Computed values

MnPdN2 in No. 122, uniaxial strain ε = -1.2% along [100] by GGA-PBEsol -> mean density of states in a window of roughly ±0.2 eV centred on EF 0.724 states/eV per atom, elastic strain energy 0.149 meV/atom, uniaxial stress (+ tensile, − compressive) -0.708 GPa
Sn2Ge in No. 225 by DFT-LDA -> mean density of states in a window of roughly ±0.2 eV centred on EF 0.400 states/eV per atom, average band velocity magnitude at EF 9.725 10⁵ m/s, elastic stiffness constant C11 57.30 GPa, elastic stiffness constant C12 50.90 GPa, elastic stiffness constant C44 -1.75 GPa
Ca2LaInSi in No. 107, biaxially strained by -1% in the (001) plane by r²SCAN -> mean density of states in a window of roughly ±0.2 eV centred on EF 0.930 states/eV per atom, elastic strain energy 1.510 meV/atom, average in-plane normal stress (+ tensile, − compressive) -0.809 GPa
Ta2Ru4CoNi in No. 123, uniaxial ε_[001] = -3%, ε⊥ = 0 by GGA-PBEsol -> mean density of states in a window of roughly ±0.2 eV centred on EF 1.001 states/eV per atom, uniaxial stress (+ tensile, − compressive) -12.41 GPa
AgSbTe2 in Amm2 by sX-LDA -> mean density of states in a window of roughly ±0.2 eV centred on EF 0.297 states/eV per atom, average band velocity magnitude at EF 6.545 10⁵ m/s
Pd4SnSb in No. 99, in the Ag4SnSb lattice by r²SCAN -> mean density of states in a window of roughly ±0.2 eV centred on EF 0.490 states/eV per atom
Sc5Ir4Ga in P4/mmm by optB88-vdW (remark: doubtful) -> mean density of states in a window of roughly ±0.2 eV centred on EF 0.316 states/eV per atom
Zr2Pt6B in No. 225, in the V2Pt6B lattice by HSE -> mean density of states in a window of roughly ±0.2 eV centred on EF 0.728 states/eV per atom
NiBiNO in No. 129 by r2SCAN+rVV10 -> mean density of states in a window of roughly ±0.2 eV centred on EF 0.214 states/eV per atom
MoIr2Co in Cmcm by GGA-PBEsol -> mean density of states in a window of roughly ±0.2 eV centred on EF 0.863 states/eV per atom
FeV2S6 in No. 12, uniaxial strain ε = -1% along [010] by r2SCAN+D3(BJ) -> mean density of states in a window of roughly ±0.2 eV centred on EF 0.311 states/eV per atom, elastic strain energy 0.728 meV/atom, uniaxial stress (+ tensile, − compressive) -1.505 GPa
diiron silicide in No. 189, at a pressure of 1.5 GPa by r²SCAN -> mean density of states in a window of roughly ±0.2 eV centred on EF 0.474 states/eV per atom, near-EF spin polarization -61.77 %, max. atomic spin moment ms 2.556 μ_B
Hf4RhCu in No. 65 by r2SCAN-L -> mean density of states in a window of roughly ±0.2 eV centred on EF 0.581 states/eV per atom
PdFe in No. 221 by GGA-PBEsol (remark: not the ground state) -> mean density of states in a window of roughly ±0.2 eV centred on EF 1.442 states/eV per atom, average band velocity magnitude at EF 2.745 10⁵ m/s, near-EF spin polarization -85.51 %, elastic stiffness constant C11 126.2 GPa, elastic stiffness constant C12 213.9 GPa, elastic stiffness constant C44 86.06 GPa
YRu2GeP in No. 107 by HISS -> mean density of states in a window of roughly ±0.2 eV centred on EF 0.254 states/eV per atom
Pt3Te2 in No. 155 by GGA-PBEsol -> mean density of states in a window of roughly ±0.2 eV centred on EF 0.311 states/eV per atom, arithmetic mean of the Voigt and Reuss shear moduli 38.77 GPa, E_Hill 105.3 GPa, elastic stiffness constant C11 190.5 GPa, elastic stiffness constant C12 116.3 GPa, elastic stiffness constant C13 77.84 GPa
BaNi3 in No. 166, biaxially strained by +1.5% in the (0001) plane by AM05 -> mean density of states in a window of roughly ±0.2 eV centred on EF 1.115 states/eV per atom, average band velocity magnitude at EF 2.360 10⁵ m/s
Mn5Fe in No. 8, biaxially strained by +1.6% in the (100) plane by r2SCAN+rVV10 -> mean density of states in a window of roughly ±0.2 eV centred on EF 1.210 states/eV per atom
GaB4P4Sb in Imm2 by revTPSS -> mean density of states in a window of roughly ±0.2 eV centred on EF 0.039 states/eV per atom
BaSrCeFeO6 in No. 216 by r²SCAN -> mean density of states in a window of roughly ±0.2 eV centred on EF 0.522 states/eV per atom, near-EF spin polarization -100 %, max. atomic spin moment ms 1.860 μ_B
CuGa2Te4 in No. 111 by MS2 -> mean density of states in a window of roughly ±0.2 eV centred on EF 0.495 states/eV per atom
ZrMoN2 in No. 123 by GGA-PBEsol -> mean density of states in a window of roughly ±0.2 eV centred on EF 0.636 states/eV per atom
In3AlN3As in P3m1, on the lattice of In3AlN3P by MS2 -> mean density of states in a window of roughly ±0.2 eV centred on EF 0.132 states/eV per atom
RhNi3Cu4 in No. 139, at a pressure of 5 GPa by r2SCAN+rVV10 -> mean density of states in a window of roughly ±0.2 eV centred on EF 1.153 states/eV per atom, near-EF spin polarization -69.86 %, max. atomic spin moment ms 0.698 μ_B
Pd4AuIn in No. 12 by r²SCAN -> mean density of states in a window of roughly ±0.2 eV centred on EF 0.419 states/eV per atom
GdCoPbSi2 in Aem2, at 7.5 GPa by BEEF-vdW -> mean density of states in a window of roughly ±0.2 eV centred on EF 0.419 states/eV per atom, near-EF spin polarization -9.70 %, max. atomic spin moment ms 6.711 μ_B
Ni5Cu2Au2 in No. 71, biaxially strained by -2% in the (001) plane by GGA-PBEsol -> mean density of states in a window of roughly ±0.2 eV centred on EF 1.326 states/eV per atom, near-EF spin polarization -58.01 %, max. atomic spin moment ms 0.385 μ_B, average in-plane normal stress (+ tensile, − compressive) -6.204 GPa
NiPtBi3 in No. 11, uniaxial strain ε = -0.75% along [001] by DFT-LDA -> mean density of states in a window of roughly ±0.2 eV centred on EF 0.524 states/eV per atom
GdCoPb5 in P4/mmm, +1% biaxial strain in the (001) plane by HISS -> mean density of states in a window of roughly ±0.2 eV centred on EF 0.403 states/eV per atom, near-EF spin polarization 3.38 %, max. atomic spin moment ms 7.198 μ_B
Cu3Au-type Pt3Sn, uniaxial strain ε = -1% along [111] by HSE12s -> mean density of states in a window of roughly ±0.2 eV centred on EF 0.226 states/eV per atom, average band velocity magnitude at EF 3.982 10⁵ m/s, elastic strain energy 1.270 meV/atom, uniaxial stress (+ tensile, − compressive) -2.510 GPa
LuFeSi in No. 139 by GGA-PBEsol -> mean density of states in a window of roughly ±0.2 eV centred on EF 0.581 states/eV per atom, near-EF spin polarization -27.84 %, arithmetic mean of the Voigt and Reuss shear moduli 68.32 GPa, E_Hill 170.2 GPa, max. atomic spin moment ms 0.297 μ_B, total-energy difference E − E_Pnma 12.12 meV/atom
GeSi6C3 in No. 160, at a pressure of 3 GPa by rev-vdW-DF2 -> mean density of states in a window of roughly ±0.2 eV centred on EF 0.285 states/eV per atom